Crystal, Space group, Method, Average DOS within approximately ±0.2 eV of the Fermi level [states/eV per atom], DOS spin polarization near EF [%], Maximum site-projected spin moment [μ_B]
Fe-Ni compound Fe7Ni, "Cmmm, orthorhombic", DFT-r2SCAN, 0.724, -60.50, 2.716